Simulation summary

At the SevenNet-0+D3(BJ) (machine-learned potential) level, ordered Sn0.5Ge0.5S0.5Se1.5 (P3m1) (biaxially strained by +2.4% in the (0001) plane) shows a mean atomic volume of 24.0 Å³ per atom.
At the HSE06 hybrid DFT level, Fr2NiH4 (I4/mmm) shows a mean atomic volume of 24.6 Å³ per atom.
At the r2SCAN+rVV10 level, HfTaSe4 (P-3m1) shows a mean atomic volume of 23.6 Å³ per atom.
At the r2SCAN meta-GGA level, Ta3Si5C8 (P3m1) shows a mean atomic volume of 11.8 Å³ per atom.